crystal & symmetry & case & theory & mean-field Curie temperature by the fit to orders in HSE06 [K] & Curie-Weiss temperature by the fit to orders in HSE06 [K] & magnon bandwidth by the fit to orders in HSE06 [meV] & spin-wave stiffness by the fit to orders in HSE06 [meV Å²] & experiment \\
\hline
cubic Co1 Ge1 Ni4 O8 & F$\bar{4}$3m, cubic & transition: Curie & HSE06 fit to orders & 813 & -1009 & 165 & 892 & - \\
monoclinic BiMnO$_3$ & C2/c, monoclinic & transition: Curie & HSE06 fit to orders & 521 & 474 & 155 & 118 & BiMnO3 (phase not stated): Curie-Weiss temperature 126 K \\
cubic calcium manganese iron oxide CaMnFe$_4$O$_8$ & F$\bar{4}$3m, cubic & transition: Curie & HSE06 fit to orders & 388 & -313 & 77 & 90 & - \\